Calculated properties

- diamond cubic Si, interstitial N atom next to Ge at a substitutional site, charge 0, spin 1/2, about Cs symmetry, nucleus: Si with 4 Si at 2.37 to 2.46 Å, 3.31 Å from the atom with the most spin: HSE06 hybrid DFT (remark: the isotropic part lacks core polarization) ²⁹Si A-tensor principal component of least magnitude -80.8 MHz, intermediate-magnitude principal value of the ²⁹Si hyperfine tensor -88.9 MHz, ²⁹Si A-tensor eigenvalue of greatest magnitude -95.1 MHz